compound & theory & theoretical band gap of In2Se3-tet [eV] & theoretical band gap of PtSeS [eV] \\
\hline
PtSeS on In2Se3-tet & HSE06 with r2SCAN's spin-orbit shift & 1.504 & 2.111 \\